r²SCAN run on monoclinic BMgNiRh2 (space group P2/m) finished: atomic volume = 12.2 Å^3/atom